DFT results

## fcc Cu Σ9 (114)[11̄0] symmetrical tilt grain boundary with Mn impurity, on the most open Cu site of the GB, 1 solute/1.08 nm²
DFT-r2SCAN results
remark: this method missed its lab check
segregation energy from a substitutional site in bulk Cu (negative if bound): -0.29 eV

## Au at the coincidence-site interface formed by joining Cu(111) to Ru(0001), substituting on the most compressed Cu site, one solute atom per 0.72 nm², matched at 13:12 surface cells, rotated by 16.1°, Ru strained by -2.7% and -2.7%
DFT-r2SCAN results
remark: not checked against measurements; an idealized interface, with no sites tried inside the Ru
segregation energy from a substitutional site in bulk Cu (negative if bound): 0.07 eV

## Al at the Cu(111)‖3C-SiC(111) coincidence interface, SiC being Si-terminated, 1 solute per 0.72 nm², 13:9 surface unit cell match, twist angle 13.9°, SiC strain -1.4% and -1.4%
DFT-r2SCAN results
remark: not checked against measurements; an idealized interface, with no sites tried inside the SiC
segregation energy from a substitutional site in bulk Cu (negative if bound) (most stable site): 0.03 eV

## P at the coincidence interface of Cu(111) with β-Si3N4(0001), substituting on the most open Cu site, one solute atom per 0.50 nm², matched at 9:1 surface cells, rotated by 0°, Si3N4 strained by -0.3% and -0.3%
DFT-r2SCAN results
remark: not checked against measurements; an idealized interface, with no sites tried inside the Si3N4
segregation energy from a substitutional site in bulk Cu (negative if bound): -0.52 eV

## interfacial Sn in the Cu(111)/Ta-TaN(0001) coincidence interface (Ta-terminated TaN, WC structure type), 1 solute per 0.66 nm², 4:3 surface unit cell match, twist angle 30°, TaN strain -0.6% and -0.6%
RPBE results
remark: not checked against measurements; an idealized interface, with no sites tried inside the TaN
segregation energy from a substitutional site in bulk Cu (negative if bound) (most stable site): -0.17 eV

## Zn at the Cu/TiN coincidence phase boundary with (111) planes facing each other and N-terminated TiN, substitutional at the most loosely packed Cu site, 0.66 nm² per solute, 4:3 supercell matching, rotation 30°, in-plane strain in TiN of -2.4% and -2.4%
DFT-r2SCAN results
remark: not checked against measurements; an idealized interface, with no sites tried inside the TiN
segregation energy from a substitutional site in bulk Cu (negative if bound): 0.00 eV

## Zr segregant at the O-terminated Cu(111)/SiO₂(0001) coincidence interface (SiO₂ as α-quartz), 1 solute per 0.66 nm², 4:1 surface unit cell match, twist angle 0°, SiO₂ strain 2.8% and 2.8%
DFT-PBEsol results
remark: not checked against measurements; an idealized interface, with no sites tried inside the SiO2
segregation energy from a substitutional site in bulk Cu (negative if bound) (most stable site): -4.17 eV

## indium at the commensurate interface between Cu(111) and the Ta-terminated (0001) surface of trigonal Ta₂N, 1 solute per 0.72 nm², 13:9 surface unit cell match, twist angle 13.9°, Ta₂N strain -1.2% and -1.2%
DFT-PBEsol results
remark: not checked against measurements; an idealized interface, with no sites tried inside the Ta2N
segregation energy from a substitutional site in bulk Cu (negative if bound) (most stable site): -0.25 eV